With GFN1-xTB (tight binding), we obtain for Ti₃ZrO₈ in C222 (+1.5% uniaxial strain along [010]) (remark: doubtful) a hole effective mass (harmonic mean over directions) of 3.770 mₑ. Calculations on SiZrCN in P4/mmm with PET-OMAD-S (machine-learned potential) yield a ΔHf of -0.46 eV atom⁻¹.